Calculated properties

According to DFT (r2SCAN), LaFe4Al8 (space group P1, triclinic) has an enthalpy of formation of -0.30 eV/atom.
At the DFT (r2SCAN) level, YFeSiO5 (space group C2/c, monoclinic) shows an enthalpy of formation of -2.89 eV/atom.